compound & symmetry & case & theory & remark & result \\
\hline
triclinic Mo$_{13}$V$_2$ (001) & P-1 & t$_{film}$ = 12.7 Å & r2SCAN+SOC & - & density of states within about 0.2 eV of the Fermi level 0.720 states/eV per atom \\
tetragonal Mn$_5$Nb$_4$Zr (101) & P4/mmm & t$_{film}$ = 9.0 Å & r²SCAN & - & density of states within about 0.2 eV of the Fermi level 0.589 states/eV per atom; spin polarisation near the Fermi level -8.90 %; largest spin moment on one atom 3.874 μB \\
hexagonal CsC$_8$ (cesium graphite) & P6/mmm & - & GGA-PBEsol & - & density of states within about 0.2 eV of the Fermi level 0.217 states/eV per atom \\
orthorhombic Ti$_2$HfSb (001) & Cmcm & t$_{film}$ = 3.9 Å & GGA-PBEsol & - & density of states within about 0.2 eV of the Fermi level 1.786 states/eV per atom \\
rhombohedral ZrFe$_6$Ge$_4$ (0001) & R-3m & t$_{film}$ = 6.6 Å & r2SCAN+rVV10 & not the ground state; doubtful & density of states within about 0.2 eV of the Fermi level 0.482 states/eV per atom; spin polarisation near the Fermi level -6.35 % \\
orthorhombic TaSe$_2$ (tantalum diselenide) & Cmce & free-standing 2D crystal, 2L & LDA & - & density of states within about 0.2 eV of the Fermi level 0.851 states/eV per atom \\
hexagonal FeZrSb (11-20) & P6$_3$mc & t$_{film}$ = 4.3 Å & r²SCAN & - & density of states within about 0.2 eV of the Fermi level 0.672 states/eV per atom; spin polarisation near the Fermi level -26.19 %; largest spin moment on one atom 3.013 μB \\
TiNi5 & - & (010) film, about 10 Å thick, with Cu for the outermost Ni & WC & - & density of states within about 0.2 eV of the Fermi level 0.830 states/eV per atom \\
Sc$_5$Si$_2$Te$_2$ & - & (001) slab, film thickness ~11 Å, plane indexed on the ordered lattice, Ga replacing the outermost Sc atoms & LDA & - & density of states within about 0.2 eV of the Fermi level 0.762 states/eV per atom \\
tetragonal CoRh$_2$Mo (100) & I4/mmm & t$_{film}$ = 3.8 Å & r2SCAN+rVV10 & - & density of states within about 0.2 eV of the Fermi level 1.059 states/eV per atom; largest spin moment on one atom 2.045 μB \\
La5PAs4 & Immm & - & rev-vdW-DF2 & - & density of states within about 0.2 eV of the Fermi level 0.088 states/eV per atom \\
rhombohedral Ga$_3$ZnCo$_4$ (11-20) & R-3m & t$_{film}$ = 10.0 Å & GGA-PBEsol & - & density of states within about 0.2 eV of the Fermi level 0.828 states/eV per atom \\
CuRuO$_4$ & - & (010) slab, approximately 9 Å in thickness, {100}-oriented in the parent tetragonal frame, selenium in place of the outermost oxygen & GGA-PBEsol & - & density of states within about 0.2 eV of the Fermi level 0.555 states/eV per atom \\
tetragonal ZnRh$_5$ (101) & P4/mmm & t$_{film}$ = 7.8 Å & LDA & - & density of states within about 0.2 eV of the Fermi level 1.462 states/eV per atom \\
tetragonal AgBa$_2$O$_4$ & I4/mmm & - & optB86b-vdW & - & density of states within about 0.2 eV of the Fermi level 0.248 states/eV per atom \\
monoclinic Sn$_2$TaS$_6$ & C2/m & free-standing 2D crystal, 2L & rVV10 & - & density of states within about 0.2 eV of the Fermi level 0.221 states/eV per atom \\
tetragonal NiScMg & P4/mmm & - & TASK & - & density of states within about 0.2 eV of the Fermi level 0.579 states/eV per atom \\
HfGe2BiO8 & - & (100) film, about 10 Å thick & mBEEF & - & density of states within about 0.2 eV of the Fermi level 0.199 states/eV per atom \\
V4Pt5Au & P4/mmm & (110) surface, 7.6 Å film & LDA & - & density of states within about 0.2 eV of the Fermi level 1.267 states/eV per atom \\
Zr3Pt3ZnAl2 & Amm2 & (010) surface, 12.2 Å film & GGA-PBEsol & - & density of states within about 0.2 eV of the Fermi level 0.712 states/eV per atom \\
trigonal PtNi (11-20) & P3m1 & t$_{film}$ = 6.7 Å & LDA & - & density of states within about 0.2 eV of the Fermi level 1.815 states/eV per atom; spin polarisation near the Fermi level -51.39 %; largest spin moment on one atom 0.864 μB \\
rhombohedral Zn$_4$AgAu$_3$ (11-20) & R-3m & t$_{film}$ = 11.0 Å & optPBE-vdW & doubtful & density of states within about 0.2 eV of the Fermi level 0.332 states/eV per atom \\
tetragonal CuZr$_4$Sc (101) & P4/mmm & t$_{film}$ = 12.3 Å & r2SCAN+SOC & - & density of states within about 0.2 eV of the Fermi level 1.135 states/eV per atom \\
tetragonal Ni$_2$PtCo & I-4m2 & - & HISS & - & density of states within about 0.2 eV of the Fermi level 0.423 states/eV per atom; spin polarisation near the Fermi level -58.64 %; largest spin moment on one atom 2.352 μB \\